Simulation summary

AuBi3Cu5Sn3 (P3m1); r²SCAN; cell parameter a 4.299 Å; lattice parameter c 15.55 Å
ordered W0.75Mo0.25Mn2 (P3m1); GGA-PBEsol; N(E) within ~0.4 eV of E_F 1.250 states/eV per atom
chalcopyrite AlCuS2, Zr-for-Al substitution, substitution level 1/10; HSE; calculated largest E_g near the Fermi energy 1.511 eV; calculated occupied-unoccupied gap 1.497 eV; net spin magnetisation per cell 1 Bohr magnetons; max. atomic spin moment m_s 0.564 Bohr magnetons; vs measured: undoped AlCuS2 (chalcopyrite, I-42d): band gap = 3.49 eV
zinc-blende InAs (F-43m), neutral In vacancy, 32-atom cell, As-rich; MACE-MPA-0 (machine-learned potential); formation energy 1.3 eV